F at the coincidence interface of Cu(111) with β-Si3N4(0001) (substituting on the most open Cu site, one solute atom per 0.50 nm², matched at 9:1 surface cells, rotated by 0°, Si3N4 strained by -0.3% and -0.3%) was studied in r²SCAN (remark: not checked against measurements; an idealized interface, with no sites tried inside the Si3N4; the solute relaxes over 1 Å off that site), where its E_seg vs. substitutional solute in bulk Cu (E_seg < 0: segregation favored) equals -1.25 eV.
Within rev-vdW-DF2, adsorbed cyclo-C(CH₂CH₃)CH₂CHCHCHCH on the (0001) surface of ruthenium is found to have an adsorbate net charge from Bader charge analysis of -0.41 e, a change in work function due to adsorption of one adsorbate per 1.02 nm² of -1.15 eV and a highest-frequency harmonic mode of the adsorbate of 3052 cm^-1.
a-InGaZnO (In:Ga:Zn = 2:1:1) with one O atom replaced by F (at an O site originally bonded to Ga at 1.86 Å, Ga at 1.90 Å, In at 2.05 Å) was studied in DD-PBE0 (remark: a learned potential made the glass; not checked against measurements; one site in one model), where its energy of the oxygen vacancy filling reaction with half a molecule of F₂ (defect charge 0 unfilled and +1 filled, Fermi level at the conduction band minimum, negative if favoured) equals -3.95 eV and its energy of the oxygen vacancy filling reaction with half a molecule of F₂ (defect charge +2 unfilled and +1 filled, Fermi level at the conduction band minimum, negative if favoured) equals -4.66 eV.
Within HISS, a nearest-neighbor N_O–Hᵢ pair in baddeleyite-type HfO₂ (on the O site with 3 Hf neighbours at a mean 2.08 Å, net spin 1 μB at charge +1 and 0 μB at charge 0) (remark: one charge is never the lowest (negative U); the host also self-traps holes; such values missed their lab check) is found to have a vertical emission energy for radiative hole capture at charge state 0 of 0.38 eV and an optical ionization energy (vertical) for hole detrapping from charge +1 of 3.22 eV.
Within LC-ωPBE-D3(BJ)/SMD//B3LYP-D4, the reaction in water of the H₂F₃⁻ anion with the silicon nitride model compound Si(NH₂)₃-N(SiH₃)₂ to break the Si–N bond (3 further explicit waters, etchant at 1 mol/L, associative path) (remark: this method missed its lab check; probably overstates the barrier, as another protonated group would leave first; ωB97M-V's Si-N barriers are far below those from measured etch rates) is found to have an activation free energy at 25 °C (largest rise from the reactants or any earlier minimum, on or off the pathway) of 77.4 kJ/mol and a base-10 logarithm of the per-bond Eyring rate in s⁻¹ at 25 °C and an etchant concentration of 1 mol L⁻¹ of -0.8.
Within r2SCAN+rVV10, tetragonal (P42/nmc) ZrO2 with Ca on 6.25% of the cation sites and W on 6.25% of the cation sites (stress-free, one quasi-random Zr28Ca2W2O64 cell) (remark: this method missed its lab check) is found to have a mean strain-clamped static permittivity, electronic plus ionic of 44.7, a smallest principal static relative permittivity, strain-clamped of 22.1, an intermediate principal component of the static permittivity tensor (clamped) of 45.5 and a maximum principal value of the clamped static dielectric tensor (constant strain) of 66.7.
ion-pair production in the gas phase (e + Ni(C₂H₄)(CO) → C₂H₄⁺ + Ni(CO)⁻ + e) was studied in r2SCAN-D4//ωB97X-D3(BJ) (remark: not checked against measurements), where its thermochemical reaction threshold ΔE(0 K) equals 11.32 eV.
Within ωB97M-V//ωB97X-D3(BJ), the gas-phase dissociative electron attachment e⁻ + GaMe2(OSiMe3) → GaMe(OSiMe3)⁻ + CH3 (remark: not checked against measurements) is found to have a thermochemical reaction threshold ΔE(0 K) of 1.57 eV.
Within ωB97M-V//ωB97X-D3(BJ), the gas-phase dissociation AsHF2⁺ → AsF2⁺ + H (remark: not checked against measurements) is found to have an energy change on dissociation at 0 K of 0.94 eV.
the gas-phase dissociative ionization e⁻ + BiF2 → BiF⁺ + F + 2 e⁻ was studied in PBE0-D3(BJ)//ωB97X-D3(BJ) (remark: not checked against measurements), where its thermochemical reaction threshold ΔE(0 K) equals 12.14 eV.
Within HSE06 on r2SCAN+rVV10 geometries, rutile TiO₂ with 2 Lu_Ti and 1 V_O per 16-f.u. cell (lowest arrangement found, stress-free, space group P1) (remark: not checked against measurements; the rutile cell can't hold a distortion that may lower it; 4f levels left out) is found to have a theoretical energy band gap of 3.69 eV.
the gas-phase reaction GeH3(SMe) → GeH3 + SMe was studied in PBE0-D3(BJ), where its initial-state Ge-S bond length for the ligand that is lost equals 2.209 Å, its Σ(Wiberg-Mayer bond orders) to the leaving ligand equals 0.99, its relaxed stretching force constant of the bond being broken equals 224 N/m, its Q_Bader(L), L = leaving ligand, reactant geometry equals -0.40 e and its electronic dissociation energy with fragments kept at their geometries in the reactant equals 317 kJ/mol.
The reaction MoOCl4 → MoOCl3* + Cl* at a full inhibitor layer of trimethoxy(propyl)silane (bound by Si(nPr)(OMe)3 → SiC5H13O2* + CH2O* + ½ H2; 2.0 per nm²) on bare (110) face of tungsten (1.48 nm² cell, gas at 10 Pa) was studied in transition-state theory on rev-vdW-DF2//r2SCAN+rVV10 (remark: not checked against measurements; a product has no bond to the surface, and might desorb; each molecule is taken to wait as the bound ion; the inhibitors move aside, over an unknown barrier; with estimated vibrations), where its log10(k_−1/s⁻¹) for the reverse step at 400 °C equals 9.3.
Within r2SCAN+rVV10, single Au atom on freestanding single-vacancy (SV) graphene, one C atom removed (remark: this method missed its lab check) is found to have a binding strength at the deepest site, measured from the isolated atom (positive if bound) of 2.74 eV, a saddle-point energy for permeation relative to the free atom of -0.17 eV, an E_f at the lowest-energy site (μ_Au = bulk Au) of 1.08 eV, an energy at the through-sheet saddle point with respect to bulk gold of 3.65 eV, an energy at the global minimum site vs. adatom on the pristine sheet of -2.24 eV and a relative energy of the pass-through transition state (zero: adatom on pristine sheet) of 0.33 eV.
Within r2SCAN+rVV10, a neutral Ga atom on Ge's site in Ge(001)-(2×1)-Cl surface (1.28 nm² cell) (remark: this method missed its lab check) is found to have a segregation energy from the ninth to the sixth atomic layer, negative if favourable of 0.00 eV and a segregation energy from the ninth atomic layer to the top atomic layer, with that site's Cl gone to the gas as ½ Cl2 (negative if favourable) of 1.80 eV.
Nᵢ in Ni (Fm-3m) (ferromagnetic, most stable site, N next to 6 Ni) was studied in RPBE, where its d_min(N-Ni) equals 1.86 Å and its distance from N to the nearest ideal Ni lattice site equals 1.78 Å.
Within HSE06 on r2SCAN geometries, an O atom (bonded to 3 Ga; 3.59 Å from the defect) at interstitial H (charge -1; as a hydroxyl; nearest metals Zn at 2.3 Å, Ga at 2.4 Å, Ga at 2.4 Å, In at 2.8 Å and In at 2.9 Å) in amorphous In-Ga-Zn oxide (In:Ga:Zn = 2:2:1) (remark: such values missed their lab check; a learned potential made the glass; it may ionize in a larger cell; metals trap two of the electrons, and in HSE06 such forms are almost never as stable as charge +1) is found to have a ¹⁷O quadrupolar coupling constant C_Q of 5.50 MHz.
Sn_In in ZnInGaO₄ (R3m) (ordered model, charge +1, no free-carrier scattering, 1e20 defects/cm³, averaged over directions) was studied in r2SCAN + T-matrix and Boltzmann transport (remark: this method missed its lab check on dopants that give free carriers; the defect's scattering is probably a little low; the real, disordered material conducts heat much less well; probably a little high, from the phonon mesh), where its suppression of the phonon thermal conductivity at room temperature equals 2.6 % and its additional thermal resistivity at room temperature equals 1.1 m K/kW.
The reaction O-[C4H12NSi]* + HfCp2Me2 → O-Hf(C5H5)2Me* + [C4H12NSi]Me (HfCp2Me2 = bis(cyclopentadienyl)dimethylhafnium) at a full inhibitor layer of bis(dimethylamino)dimethylsilane (bound by SiMe2(NMe2)2 + H* → SiC4H12N* + C2H7N; 2.1 per nm²), less one molecule per cell, on a-SiO₂ (4.1 OH/nm²) (1.45 nm² cell, gas at 10 Pa) was studied in transition-state theory on ωB97M-V//r2SCAN+rVV10 (remark: not checked against measurements; a higher saddle may lie on the way; from a constrained structure, not a true saddle; one patch of a glass that a learned potential made; the reference layer relaxed to a lower form; the slab has a lower form; with estimated vibrations), where its log10 of the forward rate constant from the adsorbed state (s⁻¹) at 250 °C equals -16.7.
Within rev-vdW-DF2, Ta_5 cluster on 1L-WSe₂ (lowest form found, unreacted with the surface) (remark: the same calculation in r2SCAN+rVV10 missed its lab check; rests on an intact structure that is metastable against reacting with the surface) is found to have an energy released per atom when isolated adatoms aggregate into the cluster (positive if exothermic) of 3.42 eV, an energy cost of splitting off one atom as an isolated adatom of 4.41 eV, an energy per atom relative to the bulk metal of 3.01 eV, an average energy per atom needed to remove all atoms of the cluster from the surface to vacuum as free atoms of 5.25 eV and an E_3 + E_2 − EN (adsorbed clusters, N the total number of atoms) of 6.15 eV.
Within r2SCAN+rVV10, an N atom (bonded to 2 C and Si, and to Al of the surface) of intact adsorbed SiH3(NiPr2) on clean α-Al₂O₃(0001) (coverage 0.73 per nm²) (remark: at best metastable, as a reacted form is lower) is found to have a length of the shortest nitrogen–carbon bond of 1.53 Å, a max. N-C bond distance of 1.54 Å, a r(N-Si) of 1.82 Å, a distance from adsorbate N to the bonded surface Al atom of 2.04 Å and a z coordinate relative to the highest non-hydrogen atom of the slab without adsorbate of 2.4 Å.
gaseous SnF4(py)⁺ (doublet, in loosely held pieces, cation of: tetrafluoro(pyridine)tin) was studied in ωB97X-D3(BJ), where its ZPVE equals 2.632 eV.
Within r2SCAN on HSE06 geometries, V_O in rutile (TiO₂) (charge 0, spin 1, about C1 symmetry, nucleus: O with 3 Ti at 1.87 to 2.00 Å, 4.04 Å from the atom with the most spin) (remark: the sign means little, as η is near 1) is found to have a CQ(¹⁷O) of -1.21 MHz.
An Al atom (bonded to 4 O at 1.80 to 1.96 Å and 2 Mo at 2.70 to 2.78 Å; 1.6 Å from the defect's centre; 2.4 Å into the amorphous Al2O3 from the electrode's outer plane) at an O vacancy (1.2 Å outside the electrode's outer plane) in a stack of amorphous Al₂O₃ capacitor with Mo(110) electrodes and 6.2 excess O atoms per nm² was studied in LAK ΔSCF on r2SCAN geometries (remark: atoms' shifts narrowly missed their lab check; one small model of the interface; the stack has a lower, rebuilt form; the oxide's binding energies are probably too high), where its Al 2p CEBE (zero at EF, scale calibrated to one measured line) equals 73.76 eV.